Relaxed structures from a DFT study of Pd at the coincidence interface of Ru(0001) with N-terminated TiN(111)

They can include metastable forms and reference structures, such as a clean host or a free molecule. Learned potentials proposed many of the starting structures, and made any amorphous part.

A slab (N52PdRu96Ti39), relaxed in r2SCAN with the first 42 atoms held:
188
Lattice="10.8172 0 0 -5.4086 9.368 0 0 0 32.32" pbc="T T F"
Ti 9.144 0.447 12.426
Ti 2.055 4.119 12.426
Ti -0.004 6.265 12.419
Ti 2.906 6.959 12.419
Ti -2.037 8.423 12.426
Ti 0.85 9.132 12.419
Ti 4.148 1.972 12.506
Ti 7.049 2.635 12.461
Ti -0.861 3.333 12.506
Ti 4.997 4.84 12.461
Ti -2.885 5.514 12.461
Ti 5.874 7.683 12.506
Ti 1.251 1.207 12.551
N 6.66 4.33 13.327
N 5.814 1.442 13.391
N 8.689 2.129 13.389
N 3.739 3.672 13.389
N -1.234 5.041 13.391
N 4.582 6.506 13.391
N -3.267 7.187 13.389
N 2.965 0.698 13.546
N 0.834 2.946 13.546
N 1.654 5.78 13.539
N -0.399 7.939 13.539
N 2.498 8.637 13.539
N 5.362 9.345 13.546
Ru 1.289 4.349 15.199
Ru -1.455 8.971 15.199
Ru 3.919 9.037 15.199
Ru 2.671 1.917 15.264
Ru 5.382 1.933 15.306
Ru 8.087 2.047 15.318
Ru -0.074 2.081 15.264
Ru 3.969 4.234 15.318
Ru 6.66 4.33 15.319
Ru -1.444 4.422 15.306
Ru 2.573 6.64 15.287
Ru 5.222 6.634 15.306
Ru -2.895 6.707 15.318
Ru -0.114 6.713 15.287
Ru -4.252 8.99 15.264
Ru 1.293 9.004 15.287
Pd 1.251 1.208 5.255
N 2.949 0.717 6.484
N 5.831 1.452 6.5
N 8.752 2.166 6.509
N 0.826 2.923 6.484
N 3.739 3.599 6.509
N 6.659 4.33 6.498
N -1.251 5.051 6.5
N 1.672 5.77 6.495
N 4.581 6.486 6.5
N -3.331 7.224 6.509
N -0.417 7.929 6.495
N 2.498 8.658 6.495
N 5.386 9.35 6.484
Ti 1.251 7.452 7.246
Ti 4.597 0.239 7.273
Ti 7.488 0.964 7.261
Ti -0.442 1.696 7.313
Ti 2.521 2.428 7.313
Ti 5.419 3.127 7.262
Ti 8.322 3.857 7.262
Ti 0.416 4.59 7.273
Ti 3.331 5.295 7.261
Ti 6.238 6.006 7.262
Ti -1.657 6.729 7.261
Ti 4.147 8.161 7.273
Ti -3.735 8.864 7.313
N 9.165 0.489 8.794
N 1.251 1.207 8.81
N 4.153 1.929 8.796
N 7.077 2.652 8.789
N -0.825 3.359 8.796
N 2.08 4.081 8.794
N 4.998 4.807 8.789
N -2.913 5.53 8.789
N 0 6.249 8.777
N 2.918 6.971 8.777
N 5.834 7.701 8.797
N -2.084 8.42 8.794
N 0.834 9.137 8.777
Ti 5.808 1.434 9.922
Ti 8.735 2.157 9.919
Ti 3.74 3.619 9.92
Ti 6.659 4.33 9.893
Ti -1.224 5.04 9.922
Ti 1.673 5.784 9.907
Ti 4.577 6.515 9.922
Ti -3.314 7.214 9.919
Ti -0.405 7.921 9.907
Ti 2.485 8.652 9.907
Ti 0.01 0.006 9.958
Ti 2.911 0.733 9.958
Ti 0.831 2.882 9.958
N 4.579 0.24 11.143
N 7.491 0.962 11.127
N 5.407 3.125 11.111
N 8.329 3.847 11.111
N 0.425 4.573 11.143
N 3.328 5.293 11.127
N 6.242 6.016 11.111
N -1.657 6.733 11.127
N 1.251 7.452 11.139
N 4.158 8.177 11.143
N -0.404 1.689 11.178
N 2.495 2.4 11.177
N -3.747 8.901 11.178
Ru -0.105 0.438 17.337
Ru 2.594 0.418 17.337
Ru 5.295 0.414 17.346
Ru 8.017 0.43 17.336
Ru 1.261 2.765 17.337
Ru -0.085 5.107 17.347
Ru 2.602 5.104 17.336
Ru -1.46 7.456 17.336
Ru 1.25 7.453 17.334
Ru 3.949 7.469 17.347
Ru -1.436 2.776 17.365
Ru 3.951 2.75 17.364
Ru 6.664 2.775 17.373
Ru -2.814 5.112 17.373
Ru 5.309 5.103 17.373
Ru -4.173 7.465 17.365
Ru -0.097 1.992 19.491
Ru 2.604 1.98 19.491
Ru 5.314 1.983 19.484
Ru 8.015 1.994 19.484
Ru -1.454 4.337 19.485
Ru 1.256 4.327 19.472
Ru 3.958 4.322 19.485
Ru 6.659 4.33 19.495
Ru -2.813 6.672 19.485
Ru -0.105 6.671 19.466
Ru 2.604 6.668 19.466
Ru 5.3 6.667 19.484
Ru -4.165 9.015 19.491
Ru -1.459 9.009 19.472
Ru 1.252 9.015 19.466
Ru 3.954 9.02 19.472
Ru -0.105 0.426 21.64
Ru 2.602 0.426 21.64
Ru 5.306 0.424 21.637
Ru 8.01 0.424 21.632
Ru -1.453 2.769 21.634
Ru 1.249 2.771 21.64
Ru 3.952 2.767 21.634
Ru 6.658 2.767 21.639
Ru -2.806 5.113 21.639
Ru -0.101 5.114 21.637
Ru 2.598 5.112 21.632
Ru 5.303 5.112 21.639
Ru -4.161 7.455 21.635
Ru -1.453 7.455 21.633
Ru 1.249 7.453 21.627
Ru 3.95 7.454 21.637
Ru -0.104 1.988 23.771
Ru 2.599 1.988 23.771
Ru 5.303 1.988 23.769
Ru 8.01 1.988 23.768
Ru -1.456 4.33 23.769
Ru 1.247 4.33 23.767
Ru 3.951 4.329 23.768
Ru 6.656 4.33 23.771
Ru -2.809 6.674 23.769
Ru -0.104 6.673 23.767
Ru 2.599 6.672 23.767
Ru 5.304 6.673 23.769
Ru -4.161 9.014 23.771
Ru -1.457 9.014 23.767
Ru 1.249 9.013 23.767
Ru 3.952 9.014 23.767
Ru -0.103 0.427 25.817
Ru 2.6 0.428 25.817
Ru 5.307 0.425 25.814
Ru 8.009 0.425 25.814
Ru -1.455 2.77 25.814
Ru 1.248 2.769 25.817
Ru 3.953 2.768 25.813
Ru 6.657 2.768 25.812
Ru -2.807 5.112 25.812
Ru -0.103 5.115 25.814
Ru 2.599 5.112 25.814
Ru 5.304 5.111 25.812
Ru -4.161 7.453 25.814
Ru -1.455 7.454 25.814
Ru 1.249 7.453 25.812
Ru 3.95 7.452 25.814
